crystal & system & functional & remark & result \\
\hline
α-quartz SiO$_2$ & Sn–C complex (Sn$_\text{Si}$–C$_\text{Si}$), charge 0, C1 symmetry, local vibrational mode: the 3rd highest of 5, in a phonon gap & PBEsol at r²SCAN's lattice & its lab check passed, but had no case like this; the structure may be metastable in r2SCAN & harmonic wavenumber 975 cm-1 \\
Si(001)-2×1 surface without adsorbates & band of the antisymmetric stretch of H bonded to two Si (one mode per cell) at the reacting site after the step Si2H6(g) → Si2H5* + H* (at the two atoms of one dimer (bare Si and bare Ge)), 2.4 nm² cell & r²SCAN+rVV10 & the product may have lower forms & harmonic wavenumber 1788 cm-1; harmonic wavenumber with D in place of H 1279 cm-1 \\